First-principles data

PBEsol predicts that Au<sub>5</sub>PtCr<sub>2</sub> (I4/mmm, #139) has an aggregate shear-wave velocity V<sub>S</sub> of 1.633 km/s and a Debye temperature from elastic constants of 217.4 K.
vdW-DF2 gives Zr<sub>2</sub>Ta (I4/mmm, #139) an enthalpy of formation of 0.15 eV per atom.
PBEsol predicts that ordered Mg<sub>0.5</sub>Hg<sub>0.5</sub>Te (Pmn2<sub>1</sub>, #31) (under an applied pressure of 1 GPa) has a cell volume per atom of 33.1 Å³ per atom.
r²SCAN predicts that Cu<sub>2</sub>Sc<sub>3</sub>Mg (P4/mmm, #123) has an average DOS within approximately ±0.2 eV of the Fermi level of 0.623 states/eV per atom, a direction-averaged Drude plasma frequency of 4.175 eV, an intraband plasma energy for polarisation parallel to the basal plane of 4.440 eV, a ħω_p,c of 3.587 eV, a (ρλ)_avg over directions of 13.45 10⁻¹⁶ Ω m² and a ρλ perpendicular to the c-axis of 12.43 10⁻¹⁶ Ω m².
r²SCAN gives Al<sub>2</sub>Ir<sub>3</sub>V (P4/mmm, #123) an average DOS within approximately ±0.4 eV of the Fermi level of 0.419 states/eV per atom and a maximum zone-centre phonon frequency ω<sub>max</sub> of the modelled cell of 403.4 cm⁻¹.
PBEsol gives Cd<sub>2</sub>NiCo (P4/mmm, #123) an incompressibility of 143 GPa.
PBEsol gives MgPt<sub>7</sub> (Fm-3m, #225) a computed bandgap energy of 0.00 eV.
PBEsol predicts that Mg3ZnTe4 (P-43m) (+4.5% biaxial strain in the (111) plane) has a static ε<sub>r</sub> of 9.6.
r²SCAN predicts that ordered PbS<sub>0.5</sub>Se<sub>0.5</sub> (I-42d, #122) has a crystallographic density D<sub>x</sub> of 5.747 g/cm^3, a mean nearest-neighbor separation of 2.884 angstrom, a length of lattice vector a of 6.724 angstrom, a lattice parameter c of 13.43 angstrom and a ⟨d⟩ from the Pb site to its 4 NNs of 2.911 angstrom.
SOGGA predicts that Ru<sub>2</sub>CaBGe<sub>2</sub> (P4/mmm, #123) has an enthalpy of formation of -0.47 eV per atom.
MACE-MPA-0 (machine-learned potential) predicts that LiAg3O2 (Amm2) (remark: doubtful: the cell and its end members may not have kept one structure) has a formation energy referenced to the P42/mnm phases of Li<sub>2</sub>O and Ag<sub>2</sub>O of -49.25 meV atom⁻¹.
r²SCAN gives PbHgTeSe (Pmm2, #25) a formation energy referenced to the P-4m2 phases of HgPbSe<sub>2</sub> and HgPbTe<sub>2</sub> of 0.853 meV atom⁻¹.
PBEsol gives ordered Cs<sub>0.5</sub>Li<sub>0.5</sub>CuBr<sub>2</sub> (I222, #23) (ε = +1% along [100], all other strain components zero) a strain energy of 0.189 meV atom⁻¹ and a uniaxial stress (tension positive) of 0.194 GPa.
r²SCAN gives Ni2GeSb (P-6m2) an enthalpy of formation of -0.22 eV per atom.
HSE06 predicts that ordered Ga<sub>2</sub>S<sub>2</sub>Te<sub>0.5</sub>Se<sub>0.5</sub> (Imm2, #44) (remark: doubtful: it includes the strain energy of another functional's geometry) has a formation energy referenced to the I41md phases of Ga<sub>2</sub>S<sub>2</sub>Te and Ga<sub>2</sub>S<sub>2</sub>Se of 1.592 meV atom⁻¹.
PBEsol predicts that AlInAgZr (Pmmm, #47) (remark: without LO-TO splitting) has a highest-frequency Γ mode without LO–TO splitting of 289 cm⁻¹.
SCAN predicts that MgNiAgIn (F-43m) has an enthalpy of formation of -0.15 eV per atom.
PBEsol predicts that Zr<sub>2</sub>Hf<sub>4</sub>Mg<sub>3</sub> (P-1, #2) has a crystallographic density D<sub>x</sub> of 8.046 g/cm^3, a mean nearest-neighbor separation of 3.059 angstrom, a length of lattice vector a of 5.500 angstrom, a lattice constant b of 5.501 angstrom, a lattice parameter c of 7.854 angstrom and an avg. distance from Zr to its 12 NNs of 3.143 angstrom.
HSE06 predicts that TaTi4CN4 (P3m1) (remark: doubtful: it includes the strain energy of another functional's geometry) has an enthalpy of formation of -1.22 eV per atom.
r²SCAN gives In4AsSb3 (Pmm2) (+2% biaxial strain in the (001) plane, other dimensions held) (remark: without LO-TO splitting) a highest-frequency Γ mode without LO–TO splitting of 191 cm⁻¹.
LDA predicts that AlZnNi<sub>3</sub>Y (P2/m, #10) (remark: doubtful: it includes the strain energy of another functional's geometry) has an enthalpy of formation of -0.52 eV per atom.
PET-MAD-S 1.6 (machine-learned potential) gives HgNa<sub>3</sub>F<sub>6</sub> (R3, #146) (under an applied pressure of 12 GPa) a cell volume per atom of 11.6 Å³ per atom.
HSE06+D3 gives Li<sub>2</sub>TeIBr<sub>5</sub> (Cm, #8) (-2% [100] uniaxial strain) a first-shell I bond distance (max.) of 3.040 angstrom and a mean strain normal to the load axis of 0.468 %.
PBEsol+SOC predicts that InNa<sub>2</sub>Gd<sub>3</sub>S<sub>6</sub> (C2/m, #12) has a maximum local spin moment of 6.729 μB and a magnitude of the largest atomic orbital magnetic moment of 0.040 μB.
HSE06 predicts that WSrCd<sub>2</sub>O<sub>6</sub> (C2/m, #12) has a computed minimum direct band gap of 3.491 eV, a Hill shear modulus of 36.05 GPa, a polycrystalline Young's modulus (Hill) of 98.04 GPa, a Voigt-Reuss-Hill Poisson ratio ν<sub>VRH</sub> of 0.360, a polycrystalline longitudinal sound velocity of 4.816 km/s and an aggregate shear-wave velocity V<sub>S</sub> of 2.253 km/s.
rev-vdW-DF2 gives GeSeTe (C2/m, #12) a lowest zone-centre optic mode frequency (negative when imaginary) of 46.49 cm⁻¹.
HSE06 predicts that AgK<sub>4</sub>RbSb<sub>2</sub> (R-3m, #166) has a lowest zone-centre optic mode frequency (negative when imaginary) of 37.57 cm⁻¹.
PBEsol predicts that GaAl2B2N5 (R3m) (remark: without LO-TO splitting) has a highest-frequency Γ mode without LO–TO splitting of 1172 cm⁻¹.
MS-PBEl gives B<sub>3</sub>AlP<sub>2</sub>Sb<sub>2</sub> (P3m1, #156) a cell volume per atom of 16.7 Å³ per atom.
LDA predicts that SrCaGe (F-43m, #216) has a direction-averaged hole mass m<sub>h</sub> (harmonic mean) of 0.504 m_e.
GFN1-xTB (tight binding) gives ordered Ge<sub>0.75</sub>Si<sub>0.25</sub> (P3m1, #156) a cell volume per atom of 23.7 Å³ per atom.
evGW0@r2SCAN gives Al2ZrO5 (Cmcm) (+0.5% biaxial strain in the (001) plane) a computed minimum direct band gap of 7.407 eV.